Simulation summary

crystal & case & theory & remark & local density of states at the Fermi energy in cation plane 7 [per eV per cation] & local density of states at the Fermi energy in cation plane 8 [per eV per cation] \\
\hline
a shorted capacitor of polar (Pca21) HfO2 (001) between Si-ended MoSi2(001) electrodes & 8 cation planes thick, tetragonal MoSi2 strained to fit the film, abrupt single-domain model, polarization counted from cubic fluorite, polarized from bottom to top, with one O moved from the film's outermost layer into the electrode at the top interface, one per 52 Å², neutral cell, planes counted from the interface that the polarization points away from & r2SCAN+rVV10 & not checked against measurements & 0.0066 & 0.12 \\